Calculated properties

We ran HSE06 hybrid DFT on Gd incorporated on the Al sublattice in YAG (YAG) (Ia-3d) (Wyckoff 16a site with 6 O neighbours, mean distance 1.92 Å, chemical potentials set to the elemental phases) (remark: the guest's 4f shell is frozen; not checked against measurements) and found that its formation energy (E_F = E_g/2) is 0.56 eV, its favoured charge state with the Fermi energy at the middle of the band gap is 0.00 e and its formation energy in the 0 charge state with the Fermi level at the valence band maximum is 0.56 eV. When Ni-site Mo at the (101) twin boundary in NiSi (MnP structure type) (1.01 nm² per solute atom) is calculated with GGA-PBEsol (remark: not checked against measurements; the fracture surfaces are metastable), the solute-induced change in the work of separation per solute atom in the Rice-Wang model, solute staying where cleavage leaves it (negative = embrittling) is -0.77 eV. We ran r²SCAN+rVV10 on a free-standing (111) film of 6 cation layers cut from polar orthorhombic (Pca21) HfO2 (polar axis c, with 1 × (OH⁻ added on the positive face and H⁺ added on the negative face), doped with 2 N for O and 1 O vacancy per 45 Å² cell, dopants in the outermost cation layer at the polarization's negative face) (remark: not checked against measurements; includes a lasting rearrangement of the host; sensitive to the arrangement of H; the k-mesh can miss a band edge) and found that its surface ionization energy at the positive end of the polarization is 6.31 eV, its ionization potential of the negatively polarized surface is 6.08 eV, its P+ surface electron affinity is 2.19 eV, its electron affinity (negative polarization face) is 1.97 eV and its calculated bandgap (counting any surface states) is 4.12 eV. We ran PBEsol + Landauer transport on the fcc Ag(111) / bcc W(110) junction (listed from the bottom up, matched at 14:15 surface cells, strained by up to 1.6%, close-packed rows parallel) (remark: the same calculation in r2SCAN missed its lab check; an idealized interface) and found that its Sharvin-corrected specific resistance is 3.17 fΩ m², its mean electron reflectance for upward incidence from the lower Ag is 73.1 %, its average probability that an electron coming from the upper W is reflected is 74.2 % and its area-normalised Landauer conductance, G/A is 0.2320 ×10¹⁵ S/m². When interstitial Sn (Sn_i) diffusion in cubic scandium oxide (Ia-3) (path: the lowest for long-range travel, charge +4) is calculated with r2SCAN meta-GGA (remark: a rival form or path lies close; not checked against measurements), the lowest principal value of the migration dipole tensor, P_saddle − ⟨P_ground⟩ with the ground state averaged over its orientations (positive when it dilates the lattice) is 4.9 eV, the ΔP_2 (ΔP_1 ≤ ΔP_2 ≤ ΔP_3), principal values of the saddle-point elastic dipole minus the orientation-averaged ground-state dipole, positive = expansive is 11.9 eV and the largest eigenvalue of ΔP_ij = P_ij(saddle) − ⟨P_ij(ground state)⟩ averaged over orientations (positive for lattice expansion) is 16.3 eV. When an In atom (bonded to 6 O; 3.28 Å from the defect) at an O vacancy with one H 3.9 Å away (charge -1; as H on metal; the missing O was bonded to 1 In, 2 Ga and 1 Zn; the metals nearest to the vacant site are Ga at 1.8 Å, In at 2.0 Å, In at 2.2 Å, Zn at 2.5 Å and In at 3.2 Å) in amorphous In-Ga-Zn oxide (In:Ga:Zn = 1:2:1) is calculated with r2SCAN meta-GGA (remark: not checked against measurements; a learned potential made the glass; the structure isn't a minimum in HSE06; metals trap two of the electrons, and in HSE06 such forms are almost never as stable as charge +1; without the cell's charged background, about 0.2 eV higher per unit of positive charge; with the core hole its sign may differ), the initial-state indium 1s core-electron binding energy minus its mean value in the film without defects is -0.27 eV and the In 1s BE shift (initial state only, same atom, defective minus pristine) is -0.10 eV. When a metal with a share of the trapped electrons at interstitial H (charge -1; with two electrons trapped on metals) in amorphous oxide with a metal composition of In:Ga:Zn = 1:1:2 is calculated with r²SCAN ΔSCF (remark: not checked against measurements; a learned potential made the glass; without the cell's charged background, about 0.2 eV higher per unit of positive charge; some sites may ionize in a larger cell; most sites include a lasting rearrangement of the glass; most sites are probably less stable than at charge +1), the Zn 2p ⟨ΔE_b⟩ over 11 Zn sites (zero at the mean Zn binding energy of the film without defects) is 0.01 eV, the minimum Zn 2p core-level binding-energy shift over 11 Zn sites (relative to the Zn mean in the defect-free film) is -0.46 eV and the Zn 2p core-level binding energy shift relative to the Zn average in the defect-free film (maximum over 11 sites where the atom is Zn) is 0.40 eV. We ran r²SCAN on HSE06 geometries on a pair made of a vacant N site and Si incorporated on the B sublattice in boron nitride (F-43m) (charge 0, spin 1, about C3v symmetry, nucleus: N with 3 B at 1.55 to 1.57 Å and 1 Si at 1.85 Å, 1.85 Å from the atom with the most spin, mean of 3 alike) and found that its quadrupolar coupling constant C_Q for nitrogen-14 is -1.04 MHz and its spin density integrated over the atom's Voronoi cell is 0.036 electrons. When a pair made of Nb incorporated on the Zr sublattice and Cl incorporated on the O sublattice in m-zirconia (charge -2, on the O site with 3 Zr at 2.05 to 2.16 Å, atom: O with 3 Zr at 2.04 to 2.28 Å and 1 Nb at 2.23 Å, 2.2 Å from the defect) is calculated with r2SCAN meta-GGA, the ground-state Bader charge of O is -1.33 e and the defect-induced change in the Bader charge on oxygen is 0.03 e. We ran HSE06 on r²SCAN geometries on an O atom (bonded to 1 In and 3 Zn; 3.50 Å from the defect) at an O vacancy holding two H (charge +2; as one H on metal and a hydroxyl; the missing O was bonded to 1 In and 3 Zn; nearest metals In at 1.9 Å, Zn at 2.2 Å, Zn at 2.2 Å, Zn at 2.3 Å and In at 3.3 Å) in amorphous In-Zn oxide (In:Zn = 1:3) (remark: such values missed their lab check; a learned potential made the glass) and found that its C_Q(¹⁷O) is 2.22 MHz. We ran ωB97X-D3(BJ) on the gas-phase abstraction Ir(Me-amd)(CO)2 + H → Ir(CH3NC(CH3)NCH2)(CO)2 + H2 (Me-amd: N,N'-dimethylacetamidinate) and found that its Hirshfeld charge of Ir in the first product is 0.03 e, its r(H-H) for the newly formed bond in product 2 is 0.76 Å and its Mayer bond index for the second product's new H-H bond is 1.00. We ran rev-vdW-DF2 on the band of the rock of CH3 bonded to Si (mixed with the antisymmetric Si-C stretch of CH3 bonded to Si; the 3rd highest in wavenumber of 3 such; 3 modes per cell) at the reacting site after the step SiMe3(NMe2) → SiMe3* + NMe2* on Ru(0001), with a quarter layer of O in hcp hollows (2×2) (A_cell = 1.0 nm²) (remark: such values missed their lab check in r2SCAN+rVV10; the product may have lower forms) and found that its harmonic vibrational frequency (intensity-weighted average) is 667 1/cm.